We ran HSE06 hybrid DFT on the (101) surface of CaAu4Ag2 [I4/mmm] (4.3 Å film) and found that its calculated energy band gap is 0.00 eV.

When tetragonal NbTi2Mg (110) [No. 123] (11.7 Å film) is calculated with HSE06 hybrid DFT, the electronic density of states near the Fermi level (within about 0.2 eV) is 0.916 states/eV per atom.

When orthorhombic Pb3Se2S [No. 63] is calculated with r²SCAN0, the calculated energy band gap is 1.03 eV.

We ran DFT (PBEsol) on tetragonal NbSe4 (100) [No. 124] (11.8 Å film) and found that its average distance from each atom to its closest neighbor is 2.575 angstrom, its slab thickness between the outermost nuclei is 9.660 angstrom and its shortest interatomic distance is 2.471 angstrom.

When the (10-10) surface of Hf2VN3 [P-3m1] (10.8 Å film) is calculated with HSE12+SOC (remark: doubtful), the ionisation energy is 3.68 eV.

We ran HSE06 hybrid DFT on orthorhombic CdMg2S2Se (010) [No. 36] (3.6 Å film) and found that its calculated energy band gap is 3.96 eV.

We ran r2SCAN meta-GGA on orthorhombic Ag3KF6 [No. 65] and found that its average volume per atom is 16.4 Å^3/atom.

We ran r2SCAN meta-GGA on germanium at the vanadium position (Ge_V) in cubic HfV2O7 (hafnium vanadate) [No. 205] (1 in 8) and found that its M_tot per cell is 1 μ_B and its max. atomic spin moment m_s is 0.114 μ_B.

When cubic AlNi2Mg (110) [No. 225] (10.3 Å film) is calculated with BLYP, the electronic density of states near the Fermi level (within about 0.2 eV) is 0.542 states/eV per atom.

When orthorhombic LaAsS [No. 62] is calculated with DFT (PBEsol), the average volume per atom is 23.0 Å^3/atom.

When tetragonal LaVO4 (lanthanum orthovanadate) [No. 88] is calculated with r2SCAN meta-GGA, the formation energy from the elements is -3.27 eV/atom.

When a neutral vacancy on the tin sublattice (V_Sn) in tetragonal SnAg4Ba2Ge3 [No. 115] (40-atom cell, from the pure elements) is calculated with DFT (PBEsol) (remark: doubtful), the E_f is 1.43 eV.